First-principles data

We ran DFT-r2SCAN on antiperovskite Mn3GaC (Pm-3m, no. 221) (spins ferromagnetic) and found that its magnetic moment is 1.59 μB/atom. Experimentally, Mn3GaC (cubic perovskite, Pm-3m) has a saturation moment per atom of 0.852 μB (ferromagnetic cubic phase).